Be2Hf2C3 (R-3m) by r2SCAN → net spin moment 0.00 μB/atom
Mn3PbBa3O10 (Cmc21) by r2SCAN → net spin moment 0.00 μB/atom